When monoclinic CuFe2F8·2H2O [C2/c] is calculated with HSE06, the electronic dielectric constant is 2.39, the refractive index is 1.55, the birefringence is 0.020, the below-gap reflectance is 0.046 and the electronic polarizability is 13.9 Å³ per formula unit.

When MgTi2VO6 [R3] is calculated with r2SCAN+U and HSE06, the electronic dielectric constant is 6.79, the lattice contribution to the static dielectric constant is 19.0, the refractive index is 2.61, the birefringence is 0.174, the below-gap reflectance is 0.198 and the electronic polarizability is 16.2 Å³ per formula unit.

We ran HSE06 on triclinic La4Cu6MgS10 [P-1] and found that its electronic dielectric constant is 7.22, its refractive index is 2.69, its birefringence is 0.069, its below-gap reflectance is 0.209 and its electronic polarizability is 65.6 Å³ per formula unit.

We ran r2SCAN on cubic PtIn8O8 [Fm-3m] and found that its electronic dielectric constant is 6.94, its lattice contribution to the static dielectric constant is 7.46, its refractive index is 2.63, its birefringence is 0.000, its below-gap reflectance is 0.202 and its electronic polarizability is 42.8 Å³ per formula unit.

When LaBiAl2O6 [Imm2] is calculated with r2SCAN, the electronic dielectric constant is 4.96, the lattice contribution to the static dielectric constant is 50.3, the refractive index is 2.23, the birefringence is 0.039, the below-gap reflectance is 0.145 and the electronic polarizability is 14.9 Å³ per formula unit.

When monoclinic CuN4H12I4 [C2/m] is calculated with HSE06, the electronic dielectric constant is 4.43, the refractive index is 2.10, the birefringence is 0.985, the below-gap reflectance is 0.126 and the electronic polarizability is 39.9 Å³ per formula unit.

We ran HSE06 on monoclinic CsReOF6 [P2_1/c] and found that its electronic dielectric constant is 2.27, its refractive index is 1.51, its birefringence is 0.009, its below-gap reflectance is 0.041 and its electronic polarizability is 10.9 Å³ per formula unit.

We ran HSE06 on hexagonal YAl3C3 [P6_3/mmc] and found that its electronic dielectric constant is 9.33, its refractive index is 3.05, its birefringence is 0.167, its below-gap reflectance is 0.257 and its electronic polarizability is 15.4 Å³ per formula unit.